- the transition state of the gas-phase reaction Hf(MeCp)2(CH3)2 + Si(NH2)4 → Hf(MeCp)(CH3)2(NH2) + Si(NH2)3(cyclo[C(CH3)CHCHCHCH]), singlet path; second reactant: a molecular model of an amino group; surface modeled: silicon nitride: ωB97X-D3(BJ) (remark: another of the model's groups binds in the highest saddle, which may lie too low) Hf-C distance (breaking bond) 3.90 Å, Hf-C Mayer bond order (breaking bond) 0.00, Si-N distance (breaking bond) 1.80 Å, Si-N Mayer bond order (breaking bond) 0.94, Hf-N distance (forming bond) 2.35 Å, Hf-N Mayer bond order (forming bond) 0.54